DFT results

GaAs (gallium arsenide), (Ga_As + N_As) complex, charge -1, spin 1/2, about C1 symmetry, nucleus: As with 4 Ga at 2.44 to 2.59 Å, 3.81 Å from the atom with the most spin by DD-PBE0 on HSE06 geometries (remark: the isotropic part lacks core polarization) => isotropic ⁷⁵As hyperfine coupling a 56.6 MHz, axial ⁷⁵As hyperfine coupling b (A∥ = a + 2b) 15.1 MHz